First-principles data

With r²SCAN, against HSE06's band edges, we obtain for interstitial Ca in Zn3TeS2 in Cc a donor depth below E$_{c}$ of 1.06 eV and a deepest defect level measured from the nearest band edge of 1.06 eV.

With r2SCAN meta-GGA, we obtain for Ba$_{2}$CdO$_{3}$ in C2/c a volume of 19.2 Å³/atom.

With r2SCAN meta-GGA, we obtain for the (001) surface of Pd$_{6}$BiSb in Pmma a γ$_{surf}$ of 0.97 J/m2.

Calculations on Th$_{3}$Sn$_{2}$N$_{2}$ in C2/m with r²SCAN+rVV10 yield a G of 46 GPa and a Young's modulus (Y) of 117 GPa.

With r2SCAN meta-GGA, we obtain for MgPt$_{2}$Si$_{2}$ in C2/m a magnetic moment per atom of 0.00 μ_B/atom.

Calculations on CrBe$_{16}$Sn$_{7}$Ge$_{8}$As$_{32}$ in P$\bar{4}$ with r2SCAN meta-GGA yield a maximum magnetic moment on an individual atom of 2.66 Bohr magnetons, a magnetisation μ$_{0M}$ of 0.00 T and an energy of the lowest non-ferromagnetic order relative to the ferromagnetic state of -14 meV per magnetic atom.

With derived from HSE06, and from the study of self-trapping (r²SCAN, with the carrier's self-interaction removed), with any spin-orbit correction, we obtain for CdTi2O5 in Cmcm a calculated E$_{g}$ (incl. any SOC shift) − STH level depth of 2.52 eV.

With DD-r²SCANH, we obtain for Li$_{2}$BeCl$_{4}$ in Pnma a calculated bandgap energy of 9.84 eV.

Calculations on a H interstitial defect in ZrSe$_{2}$ (zirconium diselenide) in P$\bar{3}$m1 with r²SCAN+rVV10, against HSE06's band edges yield a deepest defect level measured from the nearest band edge of 0.20 eV, a donor depth below E$_{c}$ of 0.20 eV, an acceptor ionisation energy (E$_{A}$ − E$_{V}$) of 0.77 eV and a ΔE$_{form}$(H_i, q = +1) at the VBM of 0.80 eV.

Calculations on ordered Ta$_{0.5}$Nb$_{0.5}$O$_{2}$ in I4$_{1}$/a with HSE06 hybrid DFT yield a calculated bandgap energy of 1.45 eV.

With r2SCAN meta-GGA, we obtain for LaCuGa3 in I4mm a bulk modulus B of 87 GPa.

Calculations on an Ag interstitial defect in low quartz (silica) with the study of a defect (r²SCAN, against HSE06's band edges) yield a defect formation enthalpy at mid-gap E$_{F}$ under the growth conditions most favourable to the defect of 2.75 eV and an Ag_i formation energy (E$_{F}$ at midgap, elemental Ag reference) of 2.75 eV.